Computed values

* IrOsSbTeSeS (Pc), (001) surface: r2SCAN+rVV10 (remark: may be polar) specific surface energy 1.40 J/m^2
* IrPd2Sb3 (Pnma), (013) face: r²SCAN specific surface energy 0.79 J/m^2
* Cu2SnTe3 (Imm2), (010) face: r2SCAN+rVV10 specific surface energy 0.44 J/m^2
* K3In2AlTe6 (I4/mcm), (101) face: r2SCAN+rVV10 specific surface energy 0.39 J/m^2
* SrY4Si3O13 (P2_1/m), (011) face: r²SCAN specific surface energy 1.28 J/m^2
* SrCaPrSbO6 (P-1), (112) surface: r²SCAN specific surface energy 1.20 J/m^2
* Ti2IrBe (Fm-3m), (110) surface: r²SCAN specific surface energy 1.75 J/m^2
* Ag15Ge2P15N32 (P1), (001) face: r²SCAN (remark: may be polar) specific surface energy 1.44 J/m^2
* Hg5Ga2Se8 (I-4m2), (112) face: r²SCAN (remark: perhaps lowered by a distortion) specific surface energy 0.23 J/m^2
* Y2Ni (P3m1), (01-12) face, nonmagnetic calculation: GGA-PBEsol specific surface energy 1.16 J/m^2
* Rb13K4CuC18O18N18 (C2), (111) face: r²SCAN specific surface energy 0.25 J/m^2
* Sr2BeO3 (Cmce), (100) surface: r2SCAN+rVV10 specific surface energy 1.12 J/m^2
* LiYGeSe4 (Pnma), (201) face: r2SCAN+rVV10 specific surface energy 0.60 J/m^2
* BaSrTeSe (R3m), (21-34) face: r2SCAN+rVV10 specific surface energy 0.63 J/m^2
* Ba4Sr3IClF12 (P-6), (12-30) face: r²SCAN specific surface energy 0.45 J/m^2
* Be3(PO4)2 (Fdd2), (010) face: r²SCAN specific surface energy 0.51 J/m^2
* Sc2ZrMoN4 (Pmmn), (101) face: r²SCAN specific surface energy 2.24 J/m^2
* defect chalcopyrite CdAl2Te4 (I-4), (110) face: r2SCAN+rVV10 (remark: may be polar) specific surface energy 0.60 J/m^2
* Cs15AgPd8I16Cl32 (Imm2), (011) face: r²SCAN specific surface energy 0.12 J/m^2
* Ba3SrGe2 (Pmc2_1), (001) face: r²SCAN specific surface energy 0.53 J/m^2
* GaSiSe (P63mc), (10-10) surface: r2SCAN+D4 specific surface energy 0.93 J/m^2
* SrLaSiO3N (Pnma), (101) face: r²SCAN specific surface energy 0.89 J/m^2
* Ca6RuPd2 (P-62m), (0001) surface: r²SCAN specific surface energy 0.71 J/m^2
* Ta4IrC3 (P63/mmc), (0001) surface: r²SCAN specific surface energy 2.50 J/m^2
* Mg2Cu3Si-type Mn2Co3Ge, (11-20) face: r²SCAN specific surface energy 1.88 J/m^2
* Nb2CSe2 (P-3m1), (0001) surface: r²SCAN specific surface energy 0.05 J/m^2
* MgCdAs4 (F222), (100) surface: r²SCAN specific surface energy 0.55 J/m^2
* Cs8PdI6 (Pm-3m), (210) face: r2SCAN+rVV10 (remark: perhaps lowered by a distortion) specific surface energy 0.26 J/m^2
* YZrOs4 (P63mc), (20-21) surface: r²SCAN specific surface energy 2.61 J/m^2
* Li8Al (I4/mmm), (210) surface: r²SCAN specific surface energy 0.56 J/m^2
* Ag3F4 (R-3m), (10-11) surface: r2SCAN+rVV10 (remark: perhaps lowered by a distortion) specific surface energy 0.51 J/m^2
* Mg2Cd5Sb2Te4 (C2/c), (106) face: r2SCAN+rVV10 specific surface energy 0.42 J/m^2